Calculated properties

According to DFT (r2SCAN), a Lu dopant on a Ca site (site 2 of 2) in two-layer pseudowollastonite (CaSiO3) (1/6 substitution) has a lattice constant a of 11.79 Å, a lattice constant b of 6.812 Å, a lattice constant c of 10.51 Å, a mean distance from the doped site to its 8 nearest neighbours of 2.402 Å and a change in volume per atom of -0.528 %.

According to DFT-PBEsol, neutral Cu on the La site (15-fold site) in orthorhombic La3Fe2Cu2Si4 (space group Immm) (relative to the pure elements, supercell of 33 atoms) has a defect formation energy of 3.70 eV.